| Compound | System | Functional | Remark | Initial-state part of the Mn 2p3/2 shift (relative to Mn bonded to 8 C in gaseous Mn(MeCp)(CO)3) [eV] |
|---|---|---|---|---|
| (101)-oriented α-cristobalite SiO$_2$ with a single-silanol surface concentration of 4.9 × 10¹⁴ cm⁻² | Mn atom (in CHMnO2; bonded to O, and to 3 O of the surface) of the adsorbed product of the step O-Mn(EtCp)* + HCOOH → O-Mn(O2CH)* + EtCpH (earlier: Mn(EtCp)2 binds at O-H and loses EtCp as EtCpH), adsorbed at a surface density of 0.61 × 10¹⁴ per cm² | r2SCAN ΔSCF on r2SCAN+rVV10 geometries | not checked against measurements; the product may have lower forms; about the mean of a spin-split line; less sure for a transition metal in a compound | -0.61 |